compound & case & method & remark & result \\
\hline
amorphous multicomponent oxide with In, Ga and Zn cations in a mole ratio of 1:2:1 & Zn atom (bonded to 4 O; 2.55 Å from the defect) at interstitial H (charge +1; as a hydroxyl; nearest metals Ga at 2.4 Å, Zn at 2.6 Å, Ga at 2.7 Å, Ga at 3.3 Å and In at 3.4 Å) & r2SCAN & not checked against measurements; a learned potential made the glass; without the cell's charged background, about 0.2 eV higher per unit of positive charge; with the core hole its sign may differ & initial-state Zn 1s core-level binding energy shift relative to the Zn average in the defect-free film -0.16 eV; Zn 1s binding energy shift in the initial-state approximation, relative to the same atom without the defect 0.29 eV \\
(101)-oriented α-cristobalite SiO$_{2}$ with a single-silanol surface concentration of 4.9 × 10¹⁴ cm⁻² & C atom (in C12H29HfN3; bonded to 2 H, N and C; one of 5 alike) of the adsorbed product of the step O-Hf(NEt2)3* + H → O-Hf(NEt2)2(NEtCHMe)* + H2 (earlier: Hf(NEt2)4 binds at O-H and loses NEt2 as HNEt2), surface concentration Γ = 0.61 nm⁻² & HSE06 ΔSCF on r²SCAN+rVV10 geometries & not checked against measurements; the product may have lower forms & core-level C 1s binding-energy shift (relative to C bonded to 2 H, N and C in gaseous Hf(NEt2)4, a mean over 8 such atoms) 0.05 eV \\